DFT results

## SnCuScS3 (P21/m, #11)
PET-OMAD-S (machine-learned potential) results
lowest optical phonon at the zone centre (negative if imaginary): 32.70 cm⁻¹

## B4N2PAs (P3m1, #156), pressurized to 3 GPa
GFN1-xTB (tight binding) results
lowest optical phonon at the zone centre (negative if imaginary): 128.9 cm⁻¹

## Hg2Cd2Se2TeS (P1)
PET-OMat-S+D3(BJ) (machine-learned potential) results
lowest optical phonon at the zone centre (negative if imaginary): 17.72 cm⁻¹

## Ag3ScAs2O8 (C2/m, #12), pressurized to 4 GPa
DFT-r2SCAN results
lowest optical phonon at the zone centre (negative if imaginary): -43.25 cm⁻¹